{"formula": "Li2Cd2PSb", "sg": "R3m", "case": "neutral Li-on-Cd antisite (next to 6 Li, 3 P and 1 Sb), 24-atom cell", "xc": "PBEsol+D3", "computed energy gap between occupied and unoccupied states [eV]": 0.000}
{"formula": "tetragonal BaLaO₆Ti₂", "sg": "P4/mmm", "case": "Hf_Ba, 1-in-4 replacement", "xc": "DFT (PBEsol)", "energy of substitution [eV]": 4.7}
{"formula": "tetragonal ordered Mg₀.₂Hg₀.₈Se(100) surface", "sg": "I4̄m2", "case": "6.5 Å slab", "xc": "BEEF-vdW", "ionization energy [eV]": 5.5}
{"formula": "orthorhombic Ca₂N₃P", "sg": "Cmce", "xc": "HSE06 hybrid DFT", "computed lowest direct bandgap [eV]": 3.927}